Calculated properties

With CCSD(T)//ωB97X-D3(BJ), we obtain for the gas-phase dissociative electron attachment e⁻ + GeMe2(CF3) → GeMe(CF3)⁻ + CH3 (remark: not checked against measurements) a thermochemical threshold energy at 0 K of 0.64 eV.
With PBE0-D3(BJ)//ωB97X-D3(BJ), we obtain for the gas-phase dissociative electron attachment e⁻ + LaCl2(NHtBu) → LaCl(NHtBu)⁻ (rearranged) + Cl (remark: not checked against measurements) a thermochemical threshold energy at 0 K of 4.47 eV.